Computed values

gas-phase abstraction reaction of NiCl<sub>2</sub> with CH<sub>3</sub> to give NiCl and CH<sub>3</sub>Cl; ωB97M-V//ωB97X-D3(BJ); Eckart tunneling correction factor for the highest transition state at 100 °C 1; Eckart tunneling correction factor for the highest transition state at 200 °C 1; Eckart tunneling correction factor for the highest transition state at 300 °C 1; Eckart tunneling correction factor for the highest transition state at 400 °C 1
gas-phase silylation CoCp(CO)2 + SiH4 → Co(SiH3)(CO)2 + CpH; ωB97M-V//ωB97X-D3(BJ); κ<sub>Eckart</sub> at 100 °C for the highest TS on the triplet path 1; κ<sub>Eckart</sub> at 200 °C for the highest TS on the triplet path 1; κ<sub>Eckart</sub> at 300 °C for the highest TS on the triplet path 1; κ<sub>Eckart</sub> at 400 °C for the highest TS on the triplet path 1
gas-phase ligand exchange MoO2Cl2 + Al(N(CH3)2)3 → MoO2(N(CH3)2)Cl + Al(N(CH3)2)2Cl; ωB97M-V//ωB97X-D3(BJ); Eckart tunneling correction factor for the highest transition state at 100 °C 1; Eckart tunneling correction factor for the highest transition state at 200 °C 1; Eckart tunneling correction factor for the highest transition state at 300 °C 1; Eckart tunneling correction factor for the highest transition state at 400 °C 1
gas-phase oxidative addition Ir(acac)(cod) + NH3 → IrH(acac)(NH2)(cod), acac: acetylacetonate, cod: 1,5-cyclooctadiene; ωB97M-V//ωB97X-D3(BJ); Eckart tunneling correction factor for the highest transition state at 100 °C 2.9; Eckart tunneling correction factor for the highest transition state at 200 °C 1.9; Eckart tunneling correction factor for the highest transition state at 300 °C 1.5; Eckart tunneling correction factor for the highest transition state at 400 °C 1.3
the gas-phase addition RuOF4 + HCl → Ru(OH)ClF4; ωB97M-V//ωB97X-D3(BJ) (remark: spin-contaminated); κ<sub>Eckart</sub> at 100 °C for the highest TS on the triplet path 1.9; κ<sub>Eckart</sub> at 200 °C for the highest TS on the triplet path 1.5; κ<sub>Eckart</sub> at 300 °C for the highest TS on the triplet path 1.3; κ<sub>Eckart</sub> at 400 °C for the highest TS on the triplet path 1.2
SiHCl<sub>3</sub> + CH<sub>3</sub>OH → SiCl<sub>3</sub>OCH<sub>3</sub> + H<sub>2</sub> (gas-phase protonolysis); ωB97M-V//ωB97X-D3(BJ); Eckart tunneling correction factor for the highest transition state at 100 °C 4.2; Eckart tunneling correction factor for the highest transition state at 200 °C 2.2; Eckart tunneling correction factor for the highest transition state at 300 °C 1.7; Eckart tunneling correction factor for the highest transition state at 400 °C 1.5
the gas-phase ligand exchange SiH2I2 + Zn(C2H5)2 → SiHI2CH2CH3 + ZnH(C2H5); ωB97M-V//ωB97X-D3(BJ); Eckart tunneling correction factor for the highest transition state at 100 °C 1; Eckart tunneling correction factor for the highest transition state at 200 °C 1; Eckart tunneling correction factor for the highest transition state at 300 °C 1; Eckart tunneling correction factor for the highest transition state at 400 °C 1
gas-phase abstraction reaction of WCl<sub>5</sub> with CH<sub>3</sub> to give WCl<sub>4</sub> and CH<sub>3</sub>Cl; ωB97M-V//ωB97X-D3(BJ); Eckart tunneling correction factor for the highest transition state at 100 °C 1.1; Eckart tunneling correction factor for the highest transition state at 200 °C 1.1; Eckart tunneling correction factor for the highest transition state at 300 °C 1; Eckart tunneling correction factor for the highest transition state at 400 °C 1